Simulation summary

With LAK on r2SCAN geometries, we obtain for a Zn atom (neighbours O at 1.91, 1.99, 2.09 and 2.26 Å; H at 1.81 Å; nearest metal Zn at 2.81 Å; 1.81 Å from the defect) at an O vacancy holding one H (charge +1; as H on metal; the missing O was bonded to 2 In, 1 Ga and 1 Zn; nearest metals In at 2.1 Å, Zn at 2.2 Å, Ga at 2.2 Å, In at 2.8 Å and Ga at 3.3 Å) in a-InGaZnO4 obtained at a quenching rate of 3 K ps⁻¹ (remark: such values missed their lab check; a learned potential made the glass; includes a lasting rearrangement of the glass) a C_Q(⁶⁷Zn) of 22.7 MHz and an EFG tensor asymmetry of 0.54.